First-principles data

Q: What does hybrid DFT (HSE06) give for Ga2Al2S2TeSe3 (P1) (remark: doubtful: it includes the strain energy of another functional's geometry)?
A: The excess enthalpy over a mechanical mixture of Cc GaAlSSe2 and Cc GaAlSTe2 is 4.056 meV atom⁻¹.